Compound  Space group  Case  Functional  Remark  Result
V5Pd  P4/mmm  +0.8% biaxial strain in the (001) plane  OFR2  -  electronic DOS in a window of about ±0.2 eV centered on the Fermi energy 1.090 states/eV per atom
HfZrB4  P6/mmm  -3% biaxial strain in the (10-10) plane  DFT-r2SCAN  -  electronic DOS in a window of about ±0.2 eV centered on the Fermi energy 0.096 states/eV per atom; energy difference ΔE with respect to the unstrained lattice 37.62 meV/atom; mean in-plane stress σ∥ (positive = tensile) -21.04 GPa
In₂AgCu₂Pd₃  R3m  keeping the Pd₃Au₂AgIn₂ lattice  HISS  -  electronic DOS in a window of about ±0.2 eV centered on the Fermi energy 0.300 states/eV per atom
NiAuCu3In  P3m1  -  DFT-HSE06  -  electronic DOS in a window of about ±0.2 eV centered on the Fermi energy 0.312 states/eV per atom
Zn₄Pt₅Co  P4/mmm  under biaxial strain of +1% in the (001) plane  DFT-HSE06  -  electronic DOS in a window of about ±0.2 eV centered on the Fermi energy 0.200 states/eV per atom; spin polarization near the Fermi level -5.39 %; largest single-site spin moment (m_max) 2.463 μ_B
ordered Hf₁.₅Zr₀.₅SiTe  P3m1  -  DFT (LDA)  -  electronic DOS in a window of about ±0.2 eV centered on the Fermi energy 0.262 states/eV per atom
SnInCu  F4̄3m  uniaxially strained by +2% along [100], zero transverse strain  DFT-PBEsol  -  electronic DOS in a window of about ±0.2 eV centered on the Fermi energy 0.370 states/eV per atom; average vF 11.64 10⁵ m/s; energy difference ΔE with respect to the unstrained lattice 2.259 meV/atom; uniaxial normal stress (compression negative) 1.881 GPa
Pd₆CrY  P4/mmm  -  DFT-r2SCAN  not the ground state  electronic DOS in a window of about ±0.2 eV centered on the Fermi energy 0.975 states/eV per atom; spin polarization near the Fermi level 43.67 %; largest single-site spin moment (m_max) 3.534 μ_B; M_orb for the most magnetic atomic species 0.003 μ_B
Mg2RhIn  Cmcm  +3.6% shear strain between [001] and [010]  DFT (LDA)  -  electronic DOS in a window of about ±0.2 eV centered on the Fermi energy 0.437 states/eV per atom
platinum (Pt)  Fm3̄m  -1.2% uniaxial deformation along [001]  MN15-L  -  electronic DOS in a window of about ±0.2 eV centered on the Fermi energy 1.732 states/eV per atom; average vF 4.218 10⁵ m/s
Pd4Au5  C2/m  -  DFT-PBEsol  -  electronic DOS in a window of about ±0.2 eV centered on the Fermi energy 0.567 states/eV per atom
Ni₃IrHf₄  R3̄m  -  DFT-r2SCAN  -  electronic DOS in a window of about ±0.2 eV centered on the Fermi energy 0.867 states/eV per atom
RuVHf₄N₄  Cm  -  DFT-HSE06  -  electronic DOS in a window of about ±0.2 eV centered on the Fermi energy 0.286 states/eV per atom
A15 Mo3Si  Pm-3n  -  OFR2  -  electronic DOS in a window of about ±0.2 eV centered on the Fermi energy 0.490 states/eV per atom
SnInCa  P6₃/mmc  -  DFT-r2SCAN  doubtful  electronic DOS in a window of about ±0.2 eV centered on the Fermi energy 0.313 states/eV per atom
Ag₂AuPt  R3̄m  -1.2% uniaxial deformation along [0001]  DFT-PBEsol  -  electronic DOS in a window of about ±0.2 eV centered on the Fermi energy 0.341 states/eV per atom; average vF 9.500 10⁵ m/s; uniaxial normal stress (compression negative) -2.128 GPa
Ti2IrPtNi2Zn2  P-4m2  -  SOGGA  -  electronic DOS in a window of about ±0.2 eV centered on the Fermi energy 0.612 states/eV per atom
Mn₃Al₇  P3m1  -  DFT-r2SCAN  -  electronic DOS in a window of about ±0.2 eV centered on the Fermi energy 0.527 states/eV per atom; spin polarization near the Fermi level -30.17 %; largest single-site spin moment (m_max) 3.598 μ_B
Rh₇Ti  Fm3̄m  under biaxial strain of +1% in the (110) plane  r2SCAN+SOC  doubtful: the k-mesh, or the interpolation on it, may be too coarse  electronic DOS in a window of about ±0.2 eV centered on the Fermi energy 0.874 states/eV per atom
FeZr₂As₂  P6₃/mmc  -  DFT-r2SCAN  -  electronic DOS in a window of about ±0.2 eV centered on the Fermi energy 0.451 states/eV per atom
Zn₂CuPdCa₄  P6̄m2  -  BEEF-vdW  -  electronic DOS in a window of about ±0.2 eV centered on the Fermi energy 0.699 states/eV per atom
SnAgNi₂  Ama2  at 8 GPa  DFT-HSE06  -  electronic DOS in a window of about ±0.2 eV centered on the Fermi energy 0.390 states/eV per atom
SbGaSeTe₂  R3m  -  DFT (LDA)  -  electronic DOS in a window of about ±0.2 eV centered on the Fermi energy 0.185 states/eV per atom
Ba2IrZnSe6  Fm-3m  -  DFT-PBEsol  -  electronic DOS in a window of about ±0.2 eV centered on the Fermi energy 1.413 states/eV per atom